When Ca3Pd6Bi5 (Immm, No. 71) is calculated with r2SCAN, the Pd 4d electron count per atom (filled states) is 9.4, the palladium 4d band centre (filled states only, Fermi level at zero) is -2.97 eV, the Bi 6s electron count per atom (filled states) is 1.8, the bismuth 6s band centre (filled states only, Fermi level at zero) is -11.37 eV, the Bi 6p electron count per atom (filled states) is 3.7 and the bismuth 6p band centre (filled states only, Fermi level at zero) is -3.23 eV. When RbNaTcCl6 (P-31c, No. 163) is calculated with r2SCAN+rVV10, the Rb 4p electron count per atom (filled states) is 6.0, the VBM-referenced center of mass of the occupied Rb 4p partial DOS is -8.96 eV, the Tc 4d electron count per atom (filled states) is 5.1, the VBM-referenced center of mass of the occupied Tc 4d partial DOS is -2.74 eV, the Cl 3p electron count per atom (filled states) is 5.5 and the VBM-referenced center of mass of the occupied Cl 3p partial DOS is -1.91 eV. We ran r2SCAN+rVV10 on Ba4Se3 (R-3m, No. 166) and found that its Ba 5p electron count per atom (filled states) is 6.0, its barium 5p band centre (filled states only, Fermi level at zero) is -14.64 eV, its Se 4p electron count per atom (filled states) is 5.5 and its selenium 4p band centre (filled states only, Fermi level at zero) is -3.52 eV. We ran r2SCAN+U on Ba4YPu3O12 (P-1, No. 2) and found that its Ba 5p electron count per atom (filled states) is 5.9, its VBM-referenced center of mass of the occupied Ba 5p partial DOS is -12.14 eV, its Y 4d electron count per atom (filled states) is 1.2, its VBM-referenced center of mass of the occupied Y 4d partial DOS is -3.17 eV, its Pu 6d electron count per atom (filled states) is 1.5 and its VBM-referenced center of mass of the occupied Pu 6d partial DOS is -3.66 eV.